Calculated properties

Q: What does DD-r2SCAN give for P on Si's site next to Sn on Si's site in alpha-quartz SiO2 (P3221) (net spin 1 μB at charge 0 and 0 μB at charge -1, in a metastable form at charge 0) (remark: such values missed their lab check)?
A: The E_rel (q = 0, from the q = -1 geometry) is 1.80 eV and the E_rel (q = -1, from the q = 0 geometry) is 1.94 eV.

Task: estimate the DFT-HSE06 result for the Pt interstitial in alpha-Al2O3 (R-3c) (total magnetic moment 0 μB for q = 0 and 1 μB for q = -1, metastable configuration at q = 0) (remark: one charge is never the lowest (negative U); from an extrapolated curve; such values missed their lab check).
Answer: E_rel (q = -1, from the q = 0 geometry) 2.27 eV